{"formula": "PbBi2Nb2O9 (lead bismuth niobate)", "sg": "Cmc21", "case": "gap: HSE06, wavelength: 248, thickness: 500", "xc": "r²SCAN with independent particles and HSE06's gap", "spread of the absorption onset energy E_onset between polarisations [eV]": 0.42, "linear absorption coefficient at a wavelength of 248 nm [per μm]": 18.98, "maximum theoretical power conversion efficiency (PCE) of a solar absorber layer 500 nm thick [%]": 0.0, "high-frequency dielectric constant ε_∞ in the independent-particle approximation": 5.32, "Abbe no.": 23.4}
{"formula": "InZn2AgTe4", "sg": "I-42m", "xc": "r²SCAN with independent particles and HSE06's gap", "spread of the absorption onset energy E_onset between polarisations [eV]": 0.09, "high-frequency dielectric constant ε_∞ in the independent-particle approximation": 8.04, "maximum theoretical power conversion efficiency (PCE) of a solar absorber layer 500 nm thick [%]": 27.0, "linear absorption coefficient at a wavelength of 589 nm [per μm]": 4.00}
{"formula": "HfV2O6", "sg": "Pbcn", "xc": "r²SCAN+U with independent particles and r²SCAN+U's gap", "spread of the absorption onset energy E_onset between polarisations [eV]": 0.31, "high-frequency dielectric constant ε_∞ in the independent-particle approximation": 7.32, "linear absorption coefficient at a wavelength of 589 nm [per μm]": 10.11, "maximum theoretical power conversion efficiency (PCE) of a solar absorber layer 30 nm thick [%]": 4.9}
{"formula": "NaInW2O8 (sodium indium tungstate)", "sg": "P2/c", "case": "gap: HSE06, wavelength: 589, thickness: 500", "xc": "r²SCAN with independent particles and HSE06's gap", "spread of the absorption onset energy E_onset between polarisations [eV]": 0.07, "linear absorption coefficient at a wavelength of 589 nm [per μm]": 0.00, "maximum theoretical power conversion efficiency (PCE) of a solar absorber layer 500 nm thick [%]": 0.0, "high-frequency dielectric constant ε_∞ in the independent-particle approximation": 4.22, "Abbe no.": 28.9}
{"formula": "InCuTeS", "sg": "I212121", "case": "gap: own, wavelength: 589, thickness: 500", "xc": "r²SCAN with independent particles and r²SCANh's gap", "spread of the absorption onset energy E_onset between polarisations [eV]": 0.04, "linear absorption coefficient at a wavelength of 589 nm [per μm]": 10.47, "maximum theoretical power conversion efficiency (PCE) of a solar absorber layer 500 nm thick [%]": 26.5, "high-frequency dielectric constant ε_∞ in the independent-particle approximation": 9.28}
{"formula": "CdSiP2", "sg": "I-42d", "xc": "r²SCAN with independent particles and HSE06's gap", "spread of the absorption onset energy E_onset between polarisations [eV]": 0.01, "high-frequency dielectric constant ε_∞ in the independent-particle approximation": 9.14, "maximum theoretical power conversion efficiency (PCE) of a solar absorber layer 500 nm thick [%]": 6.2, "linear absorption coefficient at a wavelength of 589 nm [per μm]": 0.00}
{"formula": "monoclinic zirconium oxide", "case": "gap: HSE06, wavelength: 589, thickness: 500", "xc": "r²SCAN with independent particles and HSE06's gap", "spread of the absorption onset energy E_onset between polarisations [eV]": 0.56, "linear absorption coefficient at a wavelength of 589 nm [per μm]": 0.00, "maximum theoretical power conversion efficiency (PCE) of a solar absorber layer 500 nm thick [%]": 0.0, "high-frequency dielectric constant ε_∞ in the independent-particle approximation": 4.46, "Abbe no.": 40.3, "measured": "ZrO2 (phase not stated): electronic permittivity = 4.8 (from refractive index squared)"}
{"formula": "KHoO2", "sg": "R-3m", "case": "gap: own, wavelength: 589, thickness: 500", "xc": "r²SCAN with independent particles and r²SCANh's gap", "spread of the absorption onset energy E_onset between polarisations [eV]": 0.00, "linear absorption coefficient at a wavelength of 589 nm [per μm]": 0.00, "maximum theoretical power conversion efficiency (PCE) of a solar absorber layer 500 nm thick [%]": 0.0, "high-frequency dielectric constant ε_∞ in the independent-particle approximation": 3.29, "Abbe no.": 40.9}
{"formula": "AlInS2", "sg": "P3m1", "xc": "r²SCAN with independent particles and HSE06's gap", "spread of the absorption onset energy E_onset between polarisations [eV]": 0.48, "high-frequency dielectric constant ε_∞ in the independent-particle approximation": 6.86, "maximum theoretical power conversion efficiency (PCE) of a solar absorber layer 500 nm thick [%]": 21.0, "linear absorption coefficient at a wavelength of 589 nm [per μm]": 6.36}
{"formula": "VLuO3 perovskite", "xc": "r²SCAN+U with independent particles and r²SCAN+U's gap", "spread of the absorption onset energy E_onset between polarisations [eV]": 0.41, "high-frequency dielectric constant ε_∞ in the independent-particle approximation": 5.67, "linear absorption coefficient at a wavelength of 589 nm [per μm]": 4.26, "maximum theoretical power conversion efficiency (PCE) of a solar absorber layer 50 nm thick [%]": 8.9}
{"formula": "CuMnO2", "sg": "C2/m", "case": "gap: HSE06, wavelength: 589, thickness: 100", "xc": "r²SCAN+U with independent particles and HSE06's gap", "spread of the absorption onset energy E_onset between polarisations [eV]": 0.13, "linear absorption coefficient at a wavelength of 589 nm [per μm]": 0.00, "maximum theoretical power conversion efficiency (PCE) of a solar absorber layer 100 nm thick [%]": 8.4, "high-frequency dielectric constant ε_∞ in the independent-particle approximation": 5.76}
{"formula": "polar orthorhombic hafnium dioxide", "sg": "Pca21", "case": "gap: G0W0, wavelength: 532, thickness: 500", "xc": "r²SCAN with independent particles and G0W0's gap", "spread of the absorption onset energy E_onset between polarisations [eV]": 0.08, "linear absorption coefficient at a wavelength of 532 nm [per μm]": 0.00, "maximum theoretical power conversion efficiency (PCE) of a solar absorber layer 500 nm thick [%]": 0.0, "high-frequency dielectric constant ε_∞ in the independent-particle approximation": 4.25, "Abbe no.": 55.8, "measured": "HfO2 (phase not stated): electronic permittivity = 4 (from refractive index squared)"}
{"formula": "In2TeSe4", "sg": "I4/m", "xc": "r²SCAN with independent particles and HSE06's gap", "spread of the absorption onset energy E_onset between polarisations [eV]": 0.05, "high-frequency dielectric constant ε_∞ in the independent-particle approximation": 9.31, "maximum theoretical power conversion efficiency (PCE) of a solar absorber layer 500 nm thick [%]": 16.6, "linear absorption coefficient at a wavelength of 589 nm [per μm]": 0.00}
{"formula": "CuPt-type GaInP2", "case": "gap: HSE06, wavelength: 589, thickness: 500", "xc": "r²SCAN with independent particles and HSE06's gap", "spread of the absorption onset energy E_onset between polarisations [eV]": 0.17, "linear absorption coefficient at a wavelength of 589 nm [per μm]": 2.43, "maximum theoretical power conversion efficiency (PCE) of a solar absorber layer 500 nm thick [%]": 26.3, "high-frequency dielectric constant ε_∞ in the independent-particle approximation": 9.09}
{"formula": "Cu5O10As2", "sg": "P-1", "case": "gap: own, wavelength: 589, thickness: 30", "xc": "r²SCAN+U with independent particles and r²SCAN+U's gap", "spread of the absorption onset energy E_onset between polarisations [eV]": 0.12, "linear absorption coefficient at a wavelength of 589 nm [per μm]": 1.01, "maximum theoretical power conversion efficiency (PCE) of a solar absorber layer 30 nm thick [%]": 7.8, "high-frequency dielectric constant ε_∞ in the independent-particle approximation": 4.44}
{"formula": "inverse spinel nickel gallate", "sg": "Imma", "xc": "r²SCAN+U with independent particles and r²SCAN+U's gap", "spread of the absorption onset energy E_onset between polarisations [eV]": 0.21, "high-frequency dielectric constant ε_∞ in the independent-particle approximation": 4.05, "linear absorption coefficient at a wavelength of 589 nm [per μm]": 0.00, "maximum theoretical power conversion efficiency (PCE) of a solar absorber layer 50 nm thick [%]": 0.4}
{"formula": "tetragonal spinel lithium zinc niobate", "case": "gap: own, wavelength: 589, thickness: 500", "xc": "r²SCAN with independent particles and r²SCANh's gap", "spread of the absorption onset energy E_onset between polarisations [eV]": 0.02, "linear absorption coefficient at a wavelength of 589 nm [per μm]": 0.00, "maximum theoretical power conversion efficiency (PCE) of a solar absorber layer 500 nm thick [%]": 0.0, "high-frequency dielectric constant ε_∞ in the independent-particle approximation": 4.21, "Abbe no.": 28.9}
{"formula": "V4SrO10", "sg": "P-1", "case": "gap: own, wavelength: 633, thickness: 200", "xc": "r²SCAN+U with independent particles and r²SCAN+U's gap", "spread of the absorption onset energy E_onset between polarisations [eV]": 2.02, "linear absorption coefficient at a wavelength of 633 nm [per μm]": 10.85, "maximum theoretical power conversion efficiency (PCE) of a solar absorber layer 200 nm thick [%]": 28.5, "high-frequency dielectric constant ε_∞ in the independent-particle approximation": 6.06}
{"formula": "In2Mg3Se6", "sg": "R3", "xc": "r²SCAN with independent particles and HSE06's gap", "spread of the absorption onset energy E_onset between polarisations [eV]": 0.35, "high-frequency dielectric constant ε_∞ in the independent-particle approximation": 5.34, "maximum theoretical power conversion efficiency (PCE) of a solar absorber layer 500 nm thick [%]": 16.2, "linear absorption coefficient at a wavelength of 589 nm [per μm]": 0.51}
{"formula": "ilmenite-type manganese(II) titanate", "xc": "r²SCAN+U with independent particles and r²SCAN+U's gap", "spread of the absorption onset energy E_onset between polarisations [eV]": 0.00, "high-frequency dielectric constant ε_∞ in the independent-particle approximation": 5.65, "linear absorption coefficient at a wavelength of 589 nm [per μm]": 0.00, "maximum theoretical power conversion efficiency (PCE) of a solar absorber layer 50 nm thick [%]": 7.2}
{"formula": "InNaK2Sb2", "sg": "Cmce", "xc": "r²SCAN+rVV10 with independent particles and HSE06's gap", "spread of the absorption onset energy E_onset between polarisations [eV]": 0.35, "high-frequency dielectric constant ε_∞ in the independent-particle approximation": 8.51, "maximum theoretical power conversion efficiency (PCE) of a solar absorber layer 500 nm thick [%]": 29.5, "linear absorption coefficient at a wavelength of 589 nm [per μm]": 19.27}
{"formula": "α-BaZn2As2", "sg": "Pnma", "xc": "r²SCAN with independent particles and HSE06's gap", "spread of the absorption onset energy E_onset between polarisations [eV]": 0.14, "high-frequency dielectric constant ε_∞ in the independent-particle approximation": 11.95, "maximum theoretical power conversion efficiency (PCE) of a solar absorber layer 500 nm thick [%]": 13.0, "linear absorption coefficient at a wavelength of 589 nm [per μm]": 13.20}
{"formula": "AuSrO2", "sg": "C2/m", "case": "gap: HSE06, wavelength: 589, thickness: 500", "xc": "r²SCAN with independent particles and HSE06's gap", "spread of the absorption onset energy E_onset between polarisations [eV]": 0.09, "linear absorption coefficient at a wavelength of 589 nm [per μm]": 0.00, "maximum theoretical power conversion efficiency (PCE) of a solar absorber layer 500 nm thick [%]": 2.3, "high-frequency dielectric constant ε_∞ in the independent-particle approximation": 5.29, "Abbe no.": 11.3}
{"formula": "V5CuO12", "sg": "C2", "xc": "r²SCAN+U with independent particles and r²SCAN+U's gap", "spread of the absorption onset energy E_onset between polarisations [eV]": 0.34, "high-frequency dielectric constant ε_∞ in the independent-particle approximation": 6.88, "linear absorption coefficient at a wavelength of 589 nm [per μm]": 16.58, "maximum theoretical power conversion efficiency (PCE) of a solar absorber layer 30 nm thick [%]": 4.81}